Computed values

(V_N + H) near the interface of GaN(0001) with overlying Al2O3, 0.9 Å into the GaN from its (000-1) nitrogen-face interface with Al2O3 (interface 2)
functional: r²SCAN
remark: one site in one model; a lower state of another sort isn't counted; the passivant doesn't stay bonded at the defect; an unsure charge correction; not checked against measurements
binding energy of H referenced to interstitial H (5.1 Å into GaN), Fermi energy at the VBM of GaN, positive = bound: 1.22 eV